- alpha-O4SiTh, (110) slab, 5.0 Å thin film: DFT (r2SCAN) ionization potential 7.07 eV
- Bi3Sb3Se4Te5, nanosheet: hybrid DFT (HSE06) (remark: doubtful) ionization potential 5.34 eV
- ordered CaSe0.5Te0.5 (R3m), (11-20) slab, 7.1 Å thin film: DFT (r2SCAN) ionization potential 5.06 eV
- ZrSnS4 (P2/m), sheet, 1 layer: rSCAN ionization potential 6.92 eV